DFT results

α-GaN, nearest-neighbor Fe<sub>Ga</sub>–S<sub>N</sub> pair, charge +1, spin 5/2, about C3v symmetry, nucleus: S with 3 Ga at 2.26 Å and 1 Fe at 2.29 Å, part of the defect, 2.29 Å from the atom with the most spin; r²SCAN on HSE06 geometries (remark: the isotropic part lacks core polarization); isotropic ³³S hyperfine coupling a 13.3 MHz; axial ³³S hyperfine coupling b (A∥ = a + 2b) 2.11 MHz
4H-SiC, S<sub>C</sub>, 4H polytype, charge +1, spin 1/2, on the hexagonal site of C, about Cs symmetry, nucleus: S with 4 Si at 2.18 to 2.31 Å, part of the defect, 2.31 Å from the atom with the most spin; DD-PBE0 on HSE06 geometries (remark: the isotropic part lacks core polarization); isotropic ³³S hyperfine coupling a 52.6 MHz; axial ³³S hyperfine coupling b (A∥ = a + 2b) 1.42 MHz